Calculated properties

formula & system & method & remark & result \\
\hline
gas-phase SiH$_2$Cl$_2$ activation by NiCl$_2$ through oxidative addition to yield Ni(SiH$_2$Cl)Cl$_3$ & - & ωB97M-V on a saddle from the learned potential OrbMol-v2 & not checked against measurements; DFT didn't confirm this saddle & transition-state electronic energy relative to the separated reactants (triplet path) 208.3 kJ/mol; transition-state electronic energy relative to the separated reactants (quintet path) 447.5 kJ/mol \\
gas-phase abstraction from RhH(PF$_3$)$_4$ by OH to form Rh(PF$_3$)$_4$ and H$_2$O & - & r2SCAN-D4 on a saddle from the learned potential OrbMol-v2 & not checked against measurements; DFT didn't confirm this saddle & transition-state electronic energy relative to the separated reactants (doublet path) -0.4 kJ/mol \\
gas-phase reaction WF6 + Si(NH2)(OSiH3)3 → W(NH2)F5 + SiF(OSiH3)3 & second reactant: a molecular model of an amino group on oxide; surface modeled: silicon oxynitride & r2SCAN-D4 on a saddle from the learned potential OrbMol-v2 & not checked against measurements; DFT didn't confirm this saddle & transition-state electronic energy relative to the separated reactants (singlet path, step 2 of 2) 22.7 kJ/mol \\
gas-phase protolysis Ni(EtCp)2 + HCl → Ni(EtCp)Cl + EtCpH & EtCpH: 1-ethylcyclopentadiene & PW6B95-D3(BJ) on a saddle from the learned potential OrbMol-v2 & not checked against measurements; DFT didn't confirm this saddle & transition-state electronic energy relative to the separated reactants (triplet path) 42.5 kJ/mol \\
gas-phase Si$_2$H$_6$ activation by CoCl$_2$ through oxidative addition to yield Co(SiH$_3$)$_2$Cl$_2$ & - & PBE0-D3(BJ) on a saddle from the learned potential OrbMol-v2 & not checked against measurements; DFT didn't confirm this saddle & transition-state electronic energy relative to the separated reactants (doublet path, step 2 of 2) 56.8 kJ/mol \\
homogeneous gas reaction in which VCl$_4$ and AlI$_3$ swap ligands to yield VCl$_3$I and AlClI$_2$ & - & ωB97M-V on a saddle from the learned potential OrbMol-v2 & not checked against measurements; DFT didn't confirm this saddle & transition-state electronic energy relative to the separated reactants (doublet path) -44.3 kJ/mol \\